DFT results

1. Tl2Cu6Se3S [Cm]: DFT-r2SCAN calculated bandgap energy 0.34 eV
2. Pb3Hf2TiO9 [P3m1]: DFT-r2SCAN directional harmonic mean hole mass ⟨1/mh*⟩⁻¹ 0.751 m0
3. Mg3Hf3NiPd5 [Cmm2], external pressure of 16 GPa: optB88-vdW mean density of states in a window of roughly ±0.4 eV centred on EF 0.642 states/eV per atom
4. TaMnIr2 [P4/mmm]: DFT-HSE06 (remark: doubtful: it relaxed to a cell whose proportions differ from the given one's by over 8%) calculated bandgap energy 0.00 eV
5. ZnTiO3 [Pnma], on the lattice of ZnZrO3: DFT-r2SCAN mean nearest-neighbor separation 1.970 Å, average distance from the Ti site to its 6 nearest neighbors 2.024 Å
6. TiInSn [Cmcm]: r2SCAN+SOC calculated bandgap energy 0.00 eV
7. LuZrTi2P2 [I4mm], +1.5% biaxial strain in the (001) plane: OFR2 mean density of states in a window of roughly ±0.2 eV centred on EF 0.757 states/eV per atom, E_strained − E_unstrained 6.288 meV per atom, average in-plane normal stress (+ tensile, − compressive) 3.909 GPa
8. silver indium disulfide [C2/m]: DFT-r2SCAN a-axis length 6.670 Å, cell length b 3.852 Å, c-axis lattice parameter 7.808 Å, density 4.956 g/cm3, mean nearest-neighbor separation 2.417 Å, average distance between In and its 6 nearest neighbours 2.624 Å; vs measured: AgInS2 (laforetite, I-42d): density = 4.92 g/cm³